First-principles data

At the PET-OMat-S (machine-learned potential) level, MgZn4S5 [R3m] shows a VRH shear modulus G of 29.59 GPa, a VRH Young's modulus of 77.20 GPa, a stiffness matrix element C11 of 113.9 GPa, a stiffness matrix element C12 of 45.05 GPa, a stiffness matrix element C13 of 37.73 GPa and a stiffness matrix element C33 of 123.3 GPa. According to r2SCAN, Ni3PtGeSi3 [Pm, No. 6] has a density of states N(E) averaged over approximately E_F ± 0.4 eV of 0.285 states/eV per atom. At the PBE level, a (001)-oriented surface of E-phase NiTiSi (10.5 Å film) shows a vacuum work function of 3.90 eV. According to rev-vdW-DF2, Al2InTlBr8 [P-1, No. 2] (remark: doubtful) has an average electron effective mass of 0.77 mₑ.